Simulation summary

Ir(EtCp)(chd) adsorbed on Ir(211), chd: 1,3-cyclohexadiene
functional: rev-vdW-DF2
shortest bond from adsorbate Ir to surface Ir: 2.62 Å
shortest bond from adsorbate C to surface Ir: 2.11 Å
longest C-C bond length within the adsorbate: 1.53 Å
longest Ir-C bond length within the adsorbate: 2.29 Å
C-H bond length within the adsorbate: 1.14 Å